DFT results

| Compound | Case | Method | Remark | Carbon–hydrogen bond length [angstrom] | C-C bond distance [angstrom] |
|---|---|---|---|---|---|
| (101) face of alpha-cristobalite SiO2 carrying 4.9 hydroxyls per square nanometre as single silanols | C atom (in C8H17N2Ni; bonded to 3 H and C; 3.1 Å above the adsorbate-free surface's top heavy atom; one of 4 alike) of the adsorbed product of the step O-H* + Ni(iPr-amd)2 → O-Ni(iPr-amd)* + HiPr-amd (iPr-amd = N,N'-diisopropylacetamidinato), coverage 0.61 per nm² | r2SCAN+rVV10 | the product may have lower forms | 1.09 | 1.52 |